Calculated properties

We ran harmonic transition-state theory on optB88-vdW//rev-vdW-DF2 on the reaction SiBrCl* → SiCl* + Br* on Si-terminated tetragonal WSi2(112) (remark: the same calculation in rev-vdW-DF2 missed its lab check on barriers) and found that its log10 of the forward rate constant in s⁻¹ (200 °C) is 10.3, its log10 of the forward rate constant in s⁻¹ (300 °C) is 10.7, its log10 of the forward rate constant in s⁻¹ (400 °C) is 10.9 and its log10 of the backward rate constant in s⁻¹ (300 °C, per site at unit coverages) is 8.2.

When the elementary step SiH3Cl* → SiH2Cl* + H* on the Si-terminated (011) surface of PtSi (axes b < a < c) is calculated with harmonic transition-state theory on optB88-vdW//rev-vdW-DF2 (remark: the same calculation in rev-vdW-DF2 missed its lab check on barriers), the log10 of the forward rate constant in s⁻¹ (200 °C) is 7.9, the log10 of the forward rate constant in s⁻¹ (300 °C) is 8.5, the log10 of the forward rate constant in s⁻¹ (400 °C) is 8.9, the log10 of the backward rate constant in s⁻¹ (300 °C, per site at unit coverages) is -1.3 and the log10 of the reaction probability per collision from the gas (300 °C) is -3.3.

When the reaction Ni(tmeda)Cl2* + Al(CH3)2Cl* → Ni(tmeda)Cl* + Al(CH3)2Cl2* on Al/Ni-terminated NiAl(110) (tmeda: tetramethylethylenediamine) is calculated with harmonic transition-state theory on r2SCAN+rVV10//rev-vdW-DF2 (remark: the same calculation in rev-vdW-DF2 missed its lab check on barriers; the path may rise further; only an estimate, as no saddle converged; further bonds break past the saddle), the log10 of the forward rate constant in s⁻¹ (200 °C, per site at unit coverages) is 6.0, the log10 of the forward rate constant in s⁻¹ (300 °C, per site at unit coverages) is 6.9, the log10 of the forward rate constant in s⁻¹ (400 °C, per site at unit coverages) is 7.5 and the log10 of the backward rate constant in s⁻¹ (300 °C, per site at unit coverages) is 2.8.

When Ru(cyclo-C(CHCH3)CHCHCHCHCH)(CH2CHCHCH2)* → Ru(CH2CHCHCH2)* + cyclo-C(CHCH3)CHCHCHCHCH* on Ru(0001) is calculated with harmonic transition-state theory on r2SCAN+rVV10//rev-vdW-DF2 (remark: the same calculation in rev-vdW-DF2 missed its lab check on barriers; the saddle has no imaginary mode on a rigid slab; the barrier may be too low, as DFT didn't follow the whole path), the log10 of the forward rate constant in s⁻¹ (200 °C) is 8.2, the log10 of the forward rate constant in s⁻¹ (300 °C) is 9.0, the log10 of the forward rate constant in s⁻¹ (400 °C) is 9.7 and the log10 of the backward rate constant in s⁻¹ (300 °C, per site at unit coverages) is 5.2.

When the reaction of AlCl* with H* forming Al* and HCl* on Al/Co-terminated CoAl(110) is calculated with harmonic transition-state theory on RPBE//rev-vdW-DF2 (remark: no saddle was found on the path), the log10 of the forward rate constant in s⁻¹ (200 °C, per site at unit coverages) is -13.3, the log10 of the forward rate constant in s⁻¹ (300 °C, per site at unit coverages) is -8.4 and the log10 of the forward rate constant in s⁻¹ (400 °C, per site at unit coverages) is -5.0.

When SiH2N(CH3)2(a) → N(CH3)2(a) + SiH2(a) on the (110) face of CsCl-prototype RuSi terminated by both Ru and Si is calculated with harmonic transition-state theory on RPBE//rev-vdW-DF2 (remark: the saddle has no imaginary mode on a rigid slab), the log10 of the forward rate constant in s⁻¹ (200 °C) is 2.0, the log10 of the forward rate constant in s⁻¹ (300 °C) is 4.0, the log10 of the forward rate constant in s⁻¹ (400 °C) is 5.4 and the log10 of the backward rate constant in s⁻¹ (300 °C, per site at unit coverages) is 11.8.

When the fragmentation of surface-bound SiBr3CH3 into surface-bound SiBr3 and CH3 on the silicon-terminated (10-11) face of MoSi2 in its hexagonal form is calculated with harmonic transition-state theory on RPBE//rev-vdW-DF2 (remark: the reactant is unbound in this method, so this means little), the log10 of the forward rate constant in s⁻¹ (200 °C) is -5.7, the log10 of the forward rate constant in s⁻¹ (300 °C) is -2.4 and the log10 of the forward rate constant in s⁻¹ (400 °C) is -0.1.

We ran harmonic transition-state theory on r2SCAN+rVV10//rev-vdW-DF2 on the dissociation step *CH2C(O)CHC(C)O → *CH2C(O)CHCO + *C on the (0001) facet of Co (remark: the same calculation in rev-vdW-DF2 missed its lab check on barriers; its magnetic state may differ from rev-vdW-DF2's) and found that its log10 of the forward rate constant in s⁻¹ (200 °C) is -0.5, its log10 of the forward rate constant in s⁻¹ (300 °C) is 2.0, its log10 of the forward rate constant in s⁻¹ (400 °C) is 3.7 and its log10 of the backward rate constant in s⁻¹ (300 °C, per site at unit coverages) is 8.1.

We ran harmonic transition-state theory on r2SCAN+rVV10//rev-vdW-DF2 on the surface reaction between Al(CH3)3* and RhF6* giving Al(CH3)3F* and RhF5* on rhodium (111) (remark: the same calculation in rev-vdW-DF2 missed its lab check on barriers; the energy of spin polarization is rev-vdW-DF2's; a lower minimum lies just before the saddle; only an estimate, as no saddle converged; the slab's lower magnetic state isn't used; further bonds break past the saddle) and found that its log10 of the forward rate constant in s⁻¹ (200 °C, per site at unit coverages) is 13.0, its log10 of the forward rate constant in s⁻¹ (300 °C, per site at unit coverages) is 13.1 and its log10 of the forward rate constant in s⁻¹ (400 °C, per site at unit coverages) is 13.1.

We ran harmonic transition-state theory on r2SCAN+rVV10//rev-vdW-DF2 on IrI3* → IrI2* + I* on Ir(111) (remark: the same calculation in rev-vdW-DF2 missed its lab check on barriers) and found that its log10 of the forward rate constant in s⁻¹ (200 °C) is 10.6, its log10 of the forward rate constant in s⁻¹ (300 °C) is 10.9, its log10 of the forward rate constant in s⁻¹ (400 °C) is 11.1 and its log10 of the backward rate constant in s⁻¹ (300 °C, per site at unit coverages) is 9.5.

When the surface reaction Si2H6_ads + Br_ads → SiH3SiH2_ads + HBr_ads on Si-terminated Mo3Si(110) is calculated with harmonic transition-state theory on RPBE//rev-vdW-DF2 (remark: an adsorbate has partly split), the log10 of the forward rate constant in s⁻¹ (200 °C, per site at unit coverages) is 4.2, the log10 of the forward rate constant in s⁻¹ (300 °C, per site at unit coverages) is 5.9, the log10 of the forward rate constant in s⁻¹ (400 °C, per site at unit coverages) is 7.2 and the log10 of the backward rate constant in s⁻¹ (300 °C, per site at unit coverages) is 10.3.

We ran harmonic transition-state theory on RPBE//rev-vdW-DF2 on the reaction Ir(EtCp)(cod)* → Ir(cod)* + (EtCp)* on Al/Ir-terminated IrAl(110) (cod: 1,5-cyclooctadiene) (remark: the saddle is mainly another motion than the bond's breaking; the reactant is unbound in this method, so this means little) and found that its log10 of the forward rate constant in s⁻¹ (200 °C) is -2.8, its log10 of the forward rate constant in s⁻¹ (300 °C) is -0.1 and its log10 of the forward rate constant in s⁻¹ (400 °C) is 1.8.

When MoOI* → MoI* + O* on Mo(110) is calculated with harmonic transition-state theory on RPBE//rev-vdW-DF2, the log10 of the forward rate constant in s⁻¹ (200 °C) is 8.8, the log10 of the forward rate constant in s⁻¹ (300 °C) is 9.4, the log10 of the forward rate constant in s⁻¹ (400 °C) is 9.9 and the log10 of the backward rate constant in s⁻¹ (300 °C, per site at unit coverages) is 7.7.

We ran harmonic transition-state theory on RPBE//rev-vdW-DF2 on the reaction 2 NH* → NH2* + N* on N-terminated ε-TaN(10-11) (remark: a much lower path may exist) and found that its log10 of the forward rate constant in s⁻¹ (200 °C, per site at unit coverages) is -10.1, its log10 of the forward rate constant in s⁻¹ (300 °C, per site at unit coverages) is -6.2, its log10 of the forward rate constant in s⁻¹ (400 °C, per site at unit coverages) is -3.4 and its log10 of the backward rate constant in s⁻¹ (300 °C, per site at unit coverages) is -1.0.

When Al(CH3CH(CH2)CH3)Cl* → Al(CH3CH(CH2)CH3)* + Cl* on Al-terminated Al3Ta(110) is calculated with harmonic transition-state theory on optB88-vdW//rev-vdW-DF2 (remark: the same calculation in rev-vdW-DF2 missed its lab check on barriers; no saddle was found on the path), the log10 of the forward rate constant in s⁻¹ (200 °C) is 8.2, the log10 of the forward rate constant in s⁻¹ (300 °C) is 9.2 and the log10 of the forward rate constant in s⁻¹ (400 °C) is 9.8.

When the reaction Ru(chd)* → Ru* + chd* on Al-terminated RuAl(100) precovered with 9.3 Al per nm² (1.07 nm² cell, chd: 1,3-cyclohexadiene) is calculated with harmonic transition-state theory on RPBE//rev-vdW-DF2 (remark: only an estimate, as no saddle converged), the log10 of the forward rate constant in s⁻¹ (200 °C) is -4.8, the log10 of the forward rate constant in s⁻¹ (300 °C) is -1.5, the log10 of the forward rate constant in s⁻¹ (400 °C) is 0.8 and the log10 of the backward rate constant in s⁻¹ (300 °C, per site at unit coverages) is 6.3.

When SiClCH3(ads) → CH3(ads) + SiCl(ads) on mixed-terminated (Ni/Si) NiSi(111) is calculated with harmonic transition-state theory on RPBE//rev-vdW-DF2, the log10 of the forward rate constant in s⁻¹ (200 °C) is -0.8, the log10 of the forward rate constant in s⁻¹ (300 °C) is 1.5, the log10 of the forward rate constant in s⁻¹ (400 °C) is 3.1 and the log10 of the backward rate constant in s⁻¹ (300 °C, per site at unit coverages) is -4.7.

When Al(CH3)ClF* → AlClF* + CH3* on Al-terminated Al3Ti(110) is calculated with harmonic transition-state theory on optB88-vdW//rev-vdW-DF2 (remark: the same calculation in rev-vdW-DF2 missed its lab check on barriers), the log10 of the forward rate constant in s⁻¹ (200 °C) is 8.0, the log10 of the forward rate constant in s⁻¹ (300 °C) is 8.7, the log10 of the forward rate constant in s⁻¹ (400 °C) is 9.3, the log10 of the backward rate constant in s⁻¹ (300 °C, per site at unit coverages) is 11.9 and the log10 of the reaction probability per collision from the gas (300 °C) is 0.0.

We ran harmonic transition-state theory on r2SCAN+rVV10//rev-vdW-DF2 on CH4(a) → CH3(a) + H(a) on CoSi(100)-Co/Si (remark: the same calculation in rev-vdW-DF2 missed its lab check on barriers; the slab's lower magnetic state isn't used) and found that its log10 of the forward rate constant in s⁻¹ (200 °C) is 5.1, its log10 of the forward rate constant in s⁻¹ (300 °C) is 6.2, its log10 of the forward rate constant in s⁻¹ (400 °C) is 7.0, its log10 of the backward rate constant in s⁻¹ (300 °C, per site at unit coverages) is 8.3 and its log10 of the reaction probability per collision from the gas (300 °C) is -4.9.

When the reaction Rh(PF3)* → Rh* + PF3* on Si-terminated MnP-type RhSi(011) (axes b < a < c) is calculated with harmonic transition-state theory on optB88-vdW//rev-vdW-DF2 (remark: the same calculation in rev-vdW-DF2 missed its lab check on barriers), the log10 of the forward rate constant in s⁻¹ (200 °C) is -3.1, the log10 of the forward rate constant in s⁻¹ (300 °C) is -0.4, the log10 of the forward rate constant in s⁻¹ (400 °C) is 1.5 and the log10 of the backward rate constant in s⁻¹ (300 °C, per site at unit coverages) is 5.6.

We ran harmonic transition-state theory on r2SCAN+rVV10//rev-vdW-DF2 on TiHBr3* + H* → TiBr3* + H2* over the Al-terminated γ-TiAl (110) surface (remark: the same calculation in rev-vdW-DF2 missed its lab check on barriers; the saddle is only one stage's, and another may be higher; a lower path, on which other bonds change too, may exist; DFT didn't follow the whole path; the slab's lower magnetic state isn't used) and found that its log10 of the forward rate constant in s⁻¹ (200 °C, per site at unit coverages) is -2.6, its log10 of the forward rate constant in s⁻¹ (300 °C, per site at unit coverages) is 0.2 and its log10 of the forward rate constant in s⁻¹ (400 °C, per site at unit coverages) is 2.2.

When the reaction SiF2N(CH3)2* → N(CH3)2* + SiF2* on Si-terminated IrSi(011) (axes b < a < c) is calculated with harmonic transition-state theory on RPBE//rev-vdW-DF2, the log10 of the forward rate constant in s⁻¹ (200 °C) is 8.5, the log10 of the forward rate constant in s⁻¹ (300 °C) is 9.4, the log10 of the forward rate constant in s⁻¹ (400 °C) is 10.0 and the log10 of the backward rate constant in s⁻¹ (300 °C, per site at unit coverages) is 8.4.

When the reaction cyclo[C(CH2CH3)(SiH2)CHCHCHCH]* → (EtCp)* + SiH2* on Ni-terminated δ-Ni2Si(100) (axes b < a < c) is calculated with harmonic transition-state theory on optB88-vdW//rev-vdW-DF2 (remark: the same calculation in rev-vdW-DF2 missed its lab check on barriers), the log10 of the forward rate constant in s⁻¹ (200 °C) is 3.1, the log10 of the forward rate constant in s⁻¹ (300 °C) is 5.0, the log10 of the forward rate constant in s⁻¹ (400 °C) is 6.3 and the log10 of the backward rate constant in s⁻¹ (300 °C, per site at unit coverages) is 2.4.

When CHC(a) → C2(a) + H(a) on TiN(100)-N/Ti is calculated with harmonic transition-state theory on r2SCAN+rVV10//rev-vdW-DF2 (remark: the same calculation in rev-vdW-DF2 missed its lab check on barriers), the log10 of the forward rate constant in s⁻¹ (200 °C) is -8.5, the log10 of the forward rate constant in s⁻¹ (300 °C) is -4.9, the log10 of the forward rate constant in s⁻¹ (400 °C) is -2.4 and the log10 of the backward rate constant in s⁻¹ (300 °C, per site at unit coverages) is 7.1.